First-principles data

Ca2Zn3In [Cm], (010) surface, 9.1 Å film
functional: HSEsol
density of electronic states g(E) within roughly 0.2 eV on either side of the Fermi level: 0.488 states/eV per atom

TiCo2NiSi2 (100) [Pmn21], 5.4 Å film
functional: DFT-LDA
density of electronic states g(E) within roughly 0.2 eV on either side of the Fermi level: 0.789 states/eV per atom

Sc3RuPt2 [P4/mmm], (110) surface, 7.0 Å film
functional: HSEsol
density of electronic states g(E) within roughly 0.2 eV on either side of the Fermi level: 0.482 states/eV per atom

Zr4N5, slab model of the (100) surface, about 11 Å thick, with C for the outermost N
functional: WC
density of electronic states g(E) within roughly 0.2 eV on either side of the Fermi level: 0.147 states/eV per atom

NbCo6Al5 (010) [Cmmm], 6.1 Å film
functional: HSE
density of electronic states g(E) within roughly 0.2 eV on either side of the Fermi level: 0.261 states/eV per atom
spin polarization around the Fermi energy: -4.62 %

Nb2W2Mo3 [C2/m]
functional: r²SCAN
density of electronic states g(E) within roughly 0.2 eV on either side of the Fermi level: 0.467 states/eV per atom

Fe2Co (10-10) [P-3m1], 3.4 Å film
functional: GGA-PBEsol
density of electronic states g(E) within roughly 0.2 eV on either side of the Fermi level: 0.810 states/eV per atom
spin polarization around the Fermi energy: -59.89 %
maximum local spin moment: 2.865 μ_B

Zr2CrN3 [Immm], (010) surface, 9.0 Å film
functional: r²SCAN
density of electronic states g(E) within roughly 0.2 eV on either side of the Fermi level: 0.281 states/eV per atom
maximum local spin moment: 3.112 μ_B